formula & symmetry & system & method & remark & conduction band minimum below the vacuum level [eV] \\
\hline
Cd3Mg2Te5 (1 0 0) & No. 5 & 20.4 Å thick film & HSE & - & 4.05 \\
Ag2PdSnF8 & P-1 & (110) surface, 7.5 Å film & vdW-DF-cx & - & 5.61 \\
Sc2CF2 & No. 166 & nanosheet, N = 2 layers & vdW-DF3-opt1 & - & 4.26 \\
SnSiGe2 (1 1 0) & No. 44 & film thickness: 11.8 Å, termination: H & vdW-DF & - & 3.54 \\
RaGa2Br6 & - & sheet & GGA-PBEsol & - & 3.44 \\
ZnHgCdSe3 (0 1 0) & No. 8 & 4.2 Å thick film & optB86b-vdW & - & 4.08 \\
SnHgSr (11-20) & No. 186 & 4.9 Å thick film & GGA-PBEsol & - & 3.10 \\
HgPb2O2Cl2 & No. 12 & nanosheet, 1L & HSE03 & - & 2.76 \\
Y2Sc2AlN5 & C2/m & (110) surface, 12.1 Å film & r²SCAN & - & 2.01 \\
K2CsAt3 (11-20) & No. 164 & 10.4 Å thick film & GGA-PBEsol & - & 2.24 \\
ZrTaN3 & Pnma & (100) surface, 11.4 Å film & r²SCAN & - & 5.05 \\
SiGe (0 1 0) & No. 69 & film thickness: 14.3 Å, termination: H & GGA-PBEsol & - & 3.95 \\
Zn3MgO4 (0 1 0) & No. 63 & 7.8 Å thick film & vdW-DF2 & - & 4.86 \\
AlInTe3 (0 1 0) & No. 14 & 16.2 Å thick film & TASK & doubtful: the cells may differ in a second way, such as a distortion that only some of them made, so their differences needn't come from the stated change & 4.21 \\
Al2Ga2P3As (11-20) & No. 156 & 5.8 Å thick film & r2SCAN+D4 & - & 4.45 \\
Ba3Zn2P4 & C2/m & (010) surface, 4.3 Å film & HSE & - & 1.73 \\